BiSbTe3 (P2/m, monoclinic) was studied in PET-MAD-S 1.6+D3(BJ) (machine-learned potential), where its bulk modulus K equals 28 GPa.
Al4SiO8 (C2/m) was studied in rigid-ion Morse (force field), where its bulk modulus K equals 203 GPa. Experimentally, Al4SiO8 (mullite, Pbam) has a bulk modulus of 166.5 GPa (single crystal, 298 K, derived from single-crystal elastic constants, resonant ultrasound spectroscopy).
Within GGA-PBEsol, CsAuO (I4/mmm, tetragonal) is found to have a bulk modulus K of 26 GPa.
Within GGA-PBEsol, SiGeN2O (P21, monoclinic) is found to have a bulk modulus K of 95 GPa.
Within MACE-MPA-0 (machine-learned potential), CoPdGeSi (P4mm, tetragonal) is found to have a bulk modulus K of 147 GPa.
Sc2TiSiO7 (Cm) was studied in GGA-PBE, where its bulk modulus K equals 141 GPa.
Within GGA-PBEsol, NaLiAg2Cl4 (Pmm2, orthorhombic) is found to have a bulk modulus K of 40 GPa.
Within MACE-MPA-0 (machine-learned potential), Mg2Cd2HgTe5 (R3m) is found to have a bulk modulus K of 33 GPa.